{"formula": "monoclinic LiLuW₂O₈", "sg": "P2/c", "xc": "r²SCANh", "calculated electronic band gap [eV]": 4.81}
{"formula": "monoclinic NaPdTiCl₇", "sg": "C2/m", "xc": "r²SCAN+U", "calculated electronic band gap [eV]": 1.57}
{"formula": "Sr2GdAlO5", "sg": "Ima2", "xc": "HSE06", "calculated electronic band gap [eV]": 5.58}
{"formula": "hexagonal TlRh₂SbO₆", "sg": "P6₃/m", "xc": "HSE06", "calculated electronic band gap [eV]": 3.36}
{"formula": "orthorhombic ThCoIn", "sg": "Pnma", "case": "no spin", "xc": "r²SCAN", "calculated electronic band gap [eV]": 0.00}
{"formula": "orthorhombic YScSe₃", "sg": "Pnma", "xc": "HSE06", "calculated electronic band gap [eV]": 2.16}
{"formula": "orthorhombic CsAuP", "sg": "Cmce", "xc": "HSE06", "calculated electronic band gap [eV]": 1.42}
{"formula": "Cs2AgCrCl6", "sg": "R-3m", "xc": "PBE", "calculated electronic band gap [eV]": 1.34}
{"formula": "tetragonal Ca₃Lu₂C₇", "sg": "I4/mmm", "xc": "r²SCAN", "calculated electronic band gap [eV]": 0.00}
{"formula": "trigonal BiGeOsO₆", "sg": "P312", "xc": "r²SCAN", "calculated electronic band gap [eV]": 0.92}
{"formula": "orthorhombic La₂PtSi₃", "sg": "Imm2", "xc": "r²SCAN", "calculated electronic band gap [eV]": 0.00}
{"formula": "trigonal MgSiF₆", "sg": "P312", "xc": "DD-r²SCANH", "calculated electronic band gap [eV]": 14.92}
{"formula": "Ag2SnTe2", "sg": "P63/mmc", "xc": "HSE06", "calculated electronic band gap [eV]": 0.73}
{"formula": "La2Mg2S5", "sg": "Cmc21", "xc": "PBE", "calculated electronic band gap [eV]": 1.39}
{"formula": "orthorhombic NaCdP", "sg": "Pnma", "xc": "HSE06", "calculated electronic band gap [eV]": 0.87}
{"formula": "tetragonal Mn₂As", "sg": "P4/nmm", "xc": "r²SCAN+rVV10", "calculated electronic band gap [eV]": 0.00}
{"formula": "tetragonal RbNaTl₂Te₄", "sg": "I422", "xc": "r²SCAN+rVV10", "calculated electronic band gap [eV]": 0.14}
{"formula": "KTl", "sg": "Pm-3m", "xc": "r²SCAN", "calculated electronic band gap [eV]": 0.00}
{"formula": "cubic V₆RhSi", "sg": "Pm-3", "xc": "r²SCAN", "calculated electronic band gap [eV]": 0.00}
{"formula": "Ge2O3Br2", "sg": "R-3", "xc": "r²SCAN+D4", "calculated electronic band gap [eV]": 3.89}
{"formula": "triclinic Nb(BO₃)(TeO₃)", "sg": "P-1", "xc": "HSE06", "calculated electronic band gap [eV]": 4.46}
{"formula": "Os3IrAlSi3", "sg": "R3", "case": "no spin", "xc": "r²SCAN+rVV10", "calculated electronic band gap [eV]": 0.30}
{"formula": "tetragonal LaFeSnH", "sg": "P4/nmm", "xc": "r²SCAN", "calculated electronic band gap [eV]": 0.00}
{"formula": "Li2FeCrO4", "sg": "C2/c", "xc": "PBE", "calculated electronic band gap [eV]": 0.46}